Q: What does HSE06 give for KScCl₂F₂ in P4/mmm, no. 123?
A: The calculated energy gap is 6.10 eV.